r2SCAN+rVV10 gives non-crystalline 52ZnO-48SnO$_{2}$ (mol%) (remark: a learned potential made the glass) a harmonic heat capacity (100 K) of 0.187 J/(g K), a harmonic heat capacity (150 K) of 0.272 J/(g K), a harmonic heat capacity (200 K) of 0.337 J/(g K), a harmonic heat capacity (250 K) of 0.385 J/(g K), a harmonic heat capacity (300 K) of 0.419 J/(g K) and a harmonic heat capacity (400 K) of 0.463 J/(g K). r2SCAN+rVV10 predicts that non-crystalline 40.5Al$_{2}$O$_{3}$-41.3HfO$_{2}$-18.3Y$_{2}$O$_{3}$ (mol%) (remark: a learned potential made the glass) has a harmonic heat capacity (100 K) of 0.161 J/(g K), a harmonic heat capacity (150 K) of 0.254 J/(g K), a harmonic heat capacity (200 K) of 0.332 J/(g K), a harmonic heat capacity (250 K) of 0.392 J/(g K), a harmonic heat capacity (300 K) of 0.438 J/(g K) and a harmonic heat capacity (400 K) of 0.499 J/(g K). r2SCAN+rVV10 gives non-crystalline Ge$_{28}$Te$_{48}$Se$_{24}$ (remark: a learned potential made the glass) a harmonic heat capacity (500 K) of 0.244 J/(g K) and a harmonic heat capacity (600 K) of 0.245 J/(g K). r2SCAN+rVV10 predicts that non-crystalline Ge$_{18}$S$_{82}$ (remark: a learned potential made the glass) has a harmonic heat capacity (100 K) of 0.319 J/(g K), a harmonic heat capacity (150 K) of 0.418 J/(g K), a harmonic heat capacity (200 K) of 0.484 J/(g K), a harmonic heat capacity (250 K) of 0.526 J/(g K), a harmonic heat capacity (300 K) of 0.554 J/(g K) and a harmonic heat capacity (400 K) of 0.585 J/(g K).